DFT results

Q: What does r2SCAN with semicore states give for an O atom (bonded to 3 Ga at 1.83 to 2.06 Å) in amorphous In-Ga-O with In:Ga = 1:2 (undefected host, quenched structure no. 1) (remark: such values missed their lab check; a learned potential made the glass)?
A: The ¹⁷O quadrupolar coupling constant C_Q is 4.37 MHz.

Q: What does r2SCAN+rVV10 give for the band of the skeletal bend at Hf bonded to five F and O (mixed with the skeletal bend at Hf bonded to two F and four O; 2 modes per cell) on F-covered amorphous HfO2 (6.7 F nm⁻²) (A_cell = 1.2 nm²) (remark: such values missed their lab check in r2SCAN+rVV10; one small patch, and a learned potential made the glass; less sure, as it couples to atoms that were held)?
A: The minimum harmonic wavenumber among the band's modes is 499 cm-1 and the ω_harm (highest mode of the band) is 503 cm-1.

Task: estimate the HISS result for Os replacing Ga (Os_Ga) in InGaZnO4 (space group P2/m, #10) (cation-ordered structure, total magnetic moment 2 μB for q = +1 and 3 μB for q = 0) (remark: a lower electronic state was found; such values missed their lab check).
Answer: free-to-bound emission linewidth at 0 K (hole capture in charge state 0) 0.54 eV

Q: What does DFT (PBEsol) give for the Y vacancy on Al/Y-terminated C15 Al2Y(111) (unreconstructed, termination with the lowest surface energy) (remark: not checked against measurements; this ideal face wouldn't be stable in equilibrium)?
A: The effective energy of formation at 300 °C with respect to the bulk stoichiometric crystal is 0.34 eV.

Q: What does LAK on r2SCAN geometries give for a Zn atom (bonded to 3 O; 3.77 Å from the defect) at interstitial H (charge +1; as a hydroxyl; nearest metals Zn at 2.3 Å, Zn at 2.5 Å, Zn at 2.5 Å, In at 2.6 Å and Ga at 2.7 Å) in amorphous In-Ga-Zn oxide (In:Ga:Zn = 1:1:4) (remark: such values missed their lab check; a learned potential made the glass)?
A: The ⁶⁷Zn C_Q is 44.5 MHz.

Task: estimate the HSE06-D3(BJ)//r2SCAN+rVV10 result for the reaction O-H* + MoO2Cl2 → O-MoO2Cl* + HCl at a full inhibitor layer of trimethoxy(phenyl)silane (bound by SiPh(OMe)3 + H* → SiC8H11O2* + CH4O; 2.1 per nm²) on a-SiO2 with an OH site density of 4.1 sites/nm² (slab cell with a surface area of 1.45 nm²) (remark: not checked against measurements; one patch of a glass that a learned potential made; the slab has a lower form).
Answer: ETS relative to the separated reactants -0.12 eV, activation barrier relative to the adsorbed state 0.56 eV, reaction energy before product desorption, relative to the separated reactants -0.39 eV and ΔEr for non-interacting reactants going to non-interacting products -0.20 eV

Q: What does optB88-vdW//rev-vdW-DF2 give for H2 adsorbed on Ru(0001) precovered with 1.3 chd per nm² (1.59 nm² cell, chd: 1,3-cyclohexadiene) (remark: the same calculation in rev-vdW-DF2 missed its lab check on clean surfaces; the search may have missed a lower arrangement of the layer)?
A: The adsorption energy ΔE_ads (exothermic negative) is -0.38 eV.

Task: estimate the ωB97X-D3(BJ) result for the post-reaction complex of the abstraction MoOF4 + SiCl3 → MoOF3 + SiCl3F in the gas phase (spin doublet).
Answer: S − ΣS(free reactants) at 298 K, 1 bar -146.2 J/(mol K), net charge of the first reactant fragment from Hirshfeld population analysis -0.29 e and α minus β electron population on the first reactant's atoms 1.00

Task: estimate the DFT (PBEsol) result for La/Li-substituted SrTiO3 in the perovskite structure (1 Sr-site La and 1 Sr-site Li per 4 f.u.) (most favorable arrangement found, cell and ions relaxed, space group Cm (No. 8), referred to pseudo-cubic axes a ≤ b ≤ c) (remark: the same calculation in r2SCAN+rVV10 missed its lab check; the cell is polar, so this may be a frozen ferroelectric's response; omits the quantum motion that keeps real SrTiO3 non-polar).
Answer: soft phonon frequency for polarization along a 98 cm-1, soft-mode wavenumber along b 97 cm-1, ω_soft (E ∥ c) 149 cm-1, a-axis soft-mode contribution normalized to the a-axis ionic dielectric constant 0.16, proportion of the ionic dielectric response along b arising from the soft phonon 0.10 and soft-mode fraction of the ionic dielectric constant along c 0.13

Task: estimate the r2SCAN+rVV10 result for the reaction Si-H* + aniline → Si-NHPh* + H2 on (110) face of silicon in which every outermost atom carries one hydrogen atom (slab cell with a surface area of 1.25 nm²).
Answer: H-H separation at the saddle point (bond formed in the reaction) 1.01 Å, dTS(N–Si) of the bond formed in the reaction 1.96 Å, Si–H separation at the saddle point for the bond that breaks 1.84 Å, N–H separation at the saddle point for the bond that breaks 1.32 Å and lower bound on the imaginary frequency of the transition state 1420 cm-1

Q: What does r2SCAN+rVV10 give for Ni(EtCp)2 adsorbed on bare Cu(111) (coverage 0.67 × 10¹⁴ cm⁻², molecular state) (remark: this method missed its lab check; at best metastable, as a reacted form is lower in r2SCAN+rVV10)?
A: The adsorbate binding energy Eb (more negative = stronger binding) is -1.36 eV.

Task: estimate the ωB97M-V//ωB97X-D3(BJ) result for the gas-phase dissociation HCOF⁻ → HCO + F⁻ (remark: not checked against measurements; the ion is at best metastable).
Answer: energy change on dissociation at 0 K 1.21 eV

Task: estimate the r2SCAN meta-GGA result for Sb-doped 3C-SiC (F-43m) with 3.12% of the Si sites substituted (1.5×10²¹ cm⁻³) (neutral dopants on a regular lattice, r2SCAN cell of the dopant-free crystal, SOC off) (remark: the same calculation in HSE06 missed its lab check).
Answer: calculated doping-induced band gap change between the host-like band edges -0.020 eV

Q: What does B2GP-PLYP-D3(BJ)//ωB97X-D3(BJ) give for the gas-phase dissociative electron attachment e⁻ + BF3(NCMe) → BF2(NCMe) + F⁻ (NCMe: acetonitrile) (remark: not checked against measurements)?
A: The 0 K thermochemical threshold energy is 2.55 eV.

Task: estimate the HSE06 hybrid DFT result for an As dangling bond with mixed Al/Ga/In back bonds (one of each) near the As-terminated In0.5Ga0.5As(001)/Al2O3 interface (distance from interface 1 1.1 Å, within In0.5Ga0.5As, upper (001) face ending in As and adjoining Al2O3) (remark: one site in one model).
Answer: net spin moment, q = +1 0.00 Bohr magnetons, minimum bond length at the As atom (As–Al bond), charge state +1 2.502 Å and intrinsic atomic orbital charge, As atom, q = +1 -0.10 e

Q: What does LDA on r2SCAN+rVV10 geometries give for a free-standing (011) film of 8 cation layers cut from polar orthorhombic (Pca21) Hf0.5Zr0.5O2 (polar axis c, Hf and Zr in alternate planes, with 1 × (3 O replaced by 2 N) on each face per 37 Å² cell) (remark: not checked against measurements)?
A: The energy of the parent bulk crystal relative to the bulk monoclinic (P21/c) phase is 43.3 meV per cation and the difference in vacuum energy level, positively poled face minus negatively poled face is -0.51 eV.

Q: What does B2GP-PLYP-D3(BJ)//ωB97X-D3(BJ) give for the gas-phase ion-pair formation e⁻ + SiMe(NH2)3 → SiMe(NH2)2⁺ + NH2⁻ + e⁻ (remark: not checked against measurements)?
A: The 0 K thermochemical threshold energy is 9.43 eV.

Task: estimate the rev-vdW-DF2 result for chd adsorbed on Si-terminated tetragonal WSi2(112) (chd: 1,3-cyclohexadiene) (remark: this method missed its lab check on binding energies).
Answer: adsorption free energy in the harmonic approximation at 200 °C and 10 Pa -0.70 eV, adsorption free energy in the harmonic approximation at 300 °C and 10 Pa -0.41 eV and adsorption free energy in the harmonic approximation at 400 °C and 10 Pa -0.12 eV

Task: estimate the r2SCAN+rVV10 result for AlMe3 adsorbed on bare bixbyite Y2O3(111) (coverage 0.52 per nm², intact).
Answer: E_def,surf 0.33 eV, E(adsorbate in adsorbed geometry) − E(relaxed free adsorbate) 0.71 eV, interaction energy between the distorted adsorbate and distorted surface -3.97 eV and nonlocal correlation contribution to the adsorption energy (dispersion) -0.37 eV

Task: estimate the r2SCAN on HSE06 geometries result for the H-H pair (H_i–H_i) in A-La2O3 (charge -1, spin 1/2, about C2 symmetry, nucleus: O with 4 La at 2.35 to 2.47 Å and 1 H at 2.46 Å, 2.46 Å from the atom with the most spin, mean of 2 alike) (remark: this charge is never the stable one).
Answer: ¹⁷O quadrupolar coupling constant CQ 0.41 MHz and Voronoi atomic spin population ρ 0.059 electrons

Q: What does r2SCAN with semicore states give for an In atom (bonded to 6 O at 2.10 to 2.34 Å) in amorphous In-Ga-Zn oxide (In:Ga:Zn = 3:1:1) (defect-free, quenched sample 3) (remark: such values missed their lab check, which had only other elements; a learned potential made the glass; the sign means little, as η is near 1)?
A: The ¹¹⁵In NMR quadrupolar coupling parameter C_Q is -162 MHz.

Q: What does DFT (PBEsol) give for the band of the symmetric N-H stretch of hydrogen-bonded NH2 bonded to Si (the higher in wavenumber of 2 such; 2 modes per cell) at the reacting site after the step N-MoF5* + NH3 → N-MoF4(NH2)* + HF (earlier: MoF6 binds at N-H and loses F as HF; one surface proton had also moved) on β-Si3N4(0001) (NH2: 6.0 nm⁻², NH: 6.0 nm⁻²) (A_cell = 1.5 nm²) (remark: not checked against measurements; the product may have lower forms; rough, from few k-points)?
A: The integrated IR absorption intensity per cell, summed over both in-plane polarisations is 280 km/mol.

Q: What does DFT (PBEsol) give for the interfacial O interstitial in the coincidence cell of tetragonal MoSi2(110) on N-terminated WC-type TaN(0001) (solute coverage 1 atom per 0.71 nm², 4:9 coincidence cell, 0.1° rotation, TaN strained 2.8% and 2.5%) (remark: not checked against measurements; an idealized interface, with no sites tried inside the TaN)?
A: The segregation energy for the energetically preferred site, interstitial solute in bulk MoSi2 as reference (negative = stable segregation) is -4.05 eV.

Task: estimate the PBE0-D3(BJ)//ωB97X-D3(BJ) result for gaseous VCl (name: vanadium monochloride) (remark: not checked against measurements; not a one-electron transition, so may not be a spectrum's first strong band).
Answer: ionization energy without geometry relaxation 7.58 eV

Task: estimate the rev-vdW-DF2 result for O-precovered Mo(110) (10.7 O per nm²) with adsorbed SiF (lateral cell area: 1.12 nm²) (remark: this method missed its lab check on clean surfaces; the layer has a lower arrangement that the search missed).
Answer: E_f [HF(g)/SiH4(g)/H2(g) reference] -2.05 eV and change in adsorption energy relative to the clean surface (positive = weaker binding) 0.61 eV

Task: estimate the harmonic transition-state theory on optB88-vdW//rev-vdW-DF2 result for C2H6_ad → 2 CH3_ad on Hf/N-terminated HfN(100) (remark: the same calculation in rev-vdW-DF2 missed its lab check on barriers; the program warned about an electronic state).
Answer: log10 of the forward rate constant in s⁻¹ at 200 °C -9.5, log10 of the forward rate constant in s⁻¹ at 300 °C -5.7, log10 of the forward rate constant in s⁻¹ at 400 °C -3.0, log10 kb (s⁻¹ per site, unit coverages) at 300 °C -13.6 and log10 of the reactive uptake coefficient per gas-surface collision at T = 300 °C -17.4

Task: estimate the r2SCAN+rVV10 result for (Ca, Ti)-codoped w-AlN with Ca on 16.7% and Ti on 16.7% of cation sites ((0001) layer biaxially strained by +2%, one Al32Ca8Ti8N48 quasirandom cell, no configurational averaging).
Answer: Al effective coordination number 3.9, mean bond distance of Al to its bonded neighbours 1.918 Å, Ca effective coordination number 4.2, mean bond distance of Ca to its bonded neighbours 2.297 Å, Ti effective coordination number 3.8 and mean bond distance of Ti to its bonded neighbours 1.937 Å

Task: estimate the scalar-relativistic r2SCAN result for an isolated pair of neutral Ti and Se atoms (lowest electronic state found).
Answer: splitting between the two lowest-energy electron configurations found (R = 0.9 Å) 0.38 eV, splitting between the two lowest-energy electron configurations found (R = 1 Å) 0.17 eV, splitting between the two lowest-energy electron configurations found (R = 1.1 Å) 0.26 eV, splitting between the two lowest-energy electron configurations found (R = 1.2 Å) 0.57 eV, splitting between the two lowest-energy electron configurations found (R = 1.3 Å) 0.36 eV and splitting between the two lowest-energy electron configurations found (R = 1.4 Å) 0.61 eV

Task: estimate the r2SCAN+rVV10 result for P21/c ZrO2 co-doped with 12.5% Ga on the cation sublattice and 6.25% F on the anion sublattice (fully relaxed Zr28Ga4O60F4 supercell, one special quasi-random structure).
Answer: mass density ρ 5.770 g/cm³ and effective polar phonon wavenumber 342 cm-1

Q: What does ωB97M-V/SMD//B3LYP-D4 give for the aqueous cleavage of the Si-N bond of Si(NH2)2F-NHSiH3 (a cluster model of silicon nitride) by F⁻ (no further explicit waters, etchant at 1 mol/L, associative path) (remark: this method missed its lab check; with so few waters the separated reactants lie too high, so the etchant seems too reactive; ωB97M-V's Si-N barriers are far below those from measured etch rates)?
A: The gas-phase electronic contribution to the activation free energy at 25 °C is 128.3 kJ mol⁻¹, the ΔΔG‡_solv (continuum model, 25 °C) is 15.0 kJ mol⁻¹, the zero-point energy contribution to the Gibbs free energy of activation at 25 °C is -11.3 kJ mol⁻¹, the thermal enthalpy part of the Gibbs energy barrier at 25 °C is 1.9 kJ mol⁻¹ and the ΔG‡ − ΔH‡ at 25 °C (entropic term, −TΔS‡) is -6.9 kJ mol⁻¹.

Q: What does scalar-relativistic r2SCAN give for a two-atom system of uncharged Kr and Lu in free space (lowest state identified, spin-unrestricted SCF)?
A: The ⟨S²⟩ value at R = 0.35 Å is 0.75, the ⟨S²⟩ value at R = 0.4 Å is 0.76, the ⟨S²⟩ value at R = 0.45 Å is 0.75, the ⟨S²⟩ value at R = 0.5 Å is 0.75, the ⟨S²⟩ value at R = 0.6 Å is 0.75 and the ⟨S²⟩ value at R = 0.7 Å is 0.75.

Task: estimate the transition-state theory on HSE06-D3(BJ)//r2SCAN+rVV10 result for the reaction BuPO3H2 → O2P(OH)Bu* + H* (by O-H scission; BuPO3H2 = butylphosphonic acid) on monoclinic ZrO2(-111), hydroxylated (4.5 bridging OH per nm²) (A = 1.33 nm², P = 10 Pa) (remark: r2SCAN+rVV10 missed its lab check on sticking probabilities; a lower path may exist; includes a rearrangement of the surface; the product can fall back, so it assumes a further step that takes 1 s; the product is barely a minimum).
Answer: log10(r_net / s⁻¹) per site at 150 °C, competing reactions neglected 0.2, log10(r_net / s⁻¹) per site at 250 °C, competing reactions neglected 0.2, log10(r_net / s⁻¹) per site at 350 °C, competing reactions neglected 0.2 and log10(r_net / s⁻¹) per site at 450 °C, competing reactions neglected 0.1